First-principles data

Task: estimate the HSEsol result for MgSnSi2O6 [R3] (remark: doubtful).
Answer: CBM effective mass 1.34 m_e

Q: What does HSE06 give for Cr substituting for Mo in Sr2MoO5 [C2/m] (1 in 4)?
A: The computed maximum bandgap in the neighbourhood of the Fermi energy is 2.661 eV and the computed energy gap between occupied and unoccupied states is 2.661 eV.

Task: estimate the PBEsol result for the tetragonal RbNaSe(1 0 0) surface [P4/nmm] (film 9.6 angstroms in thickness).
Answer: surface energy γ 0.34 J m⁻²

Task: estimate the LDA result for the (11-20) surface of MgBiO3 [R-3] (8.4 Å film) (remark: doubtful: it includes the strain energy of another functional's geometry).
Answer: surface energy γ 1.06 J m⁻²